a free-standing (110) film of 6 cation layers cut from rutile (P42/mnm) TiO2, 2×1 cell, bare, doped with 2 Nd for Ti and 1 O vacancy per 38 Å² cell, dopants in the outermost cation layer by r²SCAN+rVV10 (remark: not checked against measurements) → mean effective coordination number (ECoN) of Nd 6.3, mean neodymium bond length ⟨d⟩ 2.401 Å, mean net atomic charge of Nd from Bader analysis 2.18 e, minimum distance between neodymium atoms 3.69 Å, distance from the O vacancy to the nearest Nd atom 0.70 Å, change in bond vectors far from the dopant atoms (mean) 0.02 Å